Within r2SCAN, UFe4Al8 in I4/mmm is found to have a theoretical density of 5.88 g/cm³, an E_hull (compound itself excluded from the hull) of -27 meV per atom, an E_coh of 4.38 eV atom⁻¹ and a density of states at the Fermi level of 0.53 per eV per atom. In the lab, UFe4Al8 (I4/mmm) shows a density of 5.83 g/cm³ (ThMn12 type).
Zr3Ba2S8 in C2/m was studied in r2SCAN, where its theoretical density equals 3.70 g/cm³, its E_hull (compound itself excluded from the hull) equals 32 meV per atom and its E_coh equals 5.46 eV atom⁻¹.
Within r2SCAN, Al72O71N24Se in Cm is found to have a theoretical density of 3.77 g/cm³, an E_hull (compound itself excluded from the hull) of 83 meV per atom and an E_coh of 6.16 eV atom⁻¹.
pyrochlore terbium titanate was studied in r2SCAN, where its theoretical density equals 6.74 g/cm³ and its E_hull (compound itself excluded from the hull) equals 14 meV per atom. Experiment gives it a density of 6700 kg/m³.
In5Sn in Cmmm was studied in r2SCAN, where its theoretical density equals 7.21 g/cm³, its E_coh equals 2.51 eV atom⁻¹ and its density of states at the Fermi level equals 0.42 per eV per atom.
PbTi2O6 in C2/m was studied in r2SCAN, where its theoretical density equals 6.10 g/cm³, its E_hull (compound itself excluded from the hull) equals 17 meV per atom and its E_coh equals 5.77 eV atom⁻¹.
Within r2SCAN+rVV10, VRb2O3 in Cmce is found to have a theoretical density of 3.94 g/cm³, an E_hull (compound itself excluded from the hull) of 62 meV per atom and an E_coh of 4.83 eV atom⁻¹.
Al2Ag2Te3S in C2 was studied in r2SCAN+rVV10, where its theoretical density equals 5.14 g/cm³, its E_hull (compound itself excluded from the hull) equals 37 meV per atom and its E_coh equals 3.55 eV atom⁻¹.